First-principles data

With LDA (VWN), we obtain for a two-dimensional (2D) nanosheet of HfSTe (bilayer, one layer rotated by 180°, Te directly above Te) an electronic density of states near the Fermi level (within about 0.2 eV) of 0.248 states/eV per atom.